- Cs3RbIr2Cl2Br10 (Pmm2, No. 25), at 4 GPa: r2SCAN volume 27.8 Å³ per atom
- Nb2Mo5 (I4/mmm, No. 139), uniaxial strain ∥ [110]: +1.6%, transverse dimensions constant: HSE06 density of states within about 0.2 eV of the Fermi level 0.404 states/eV per atom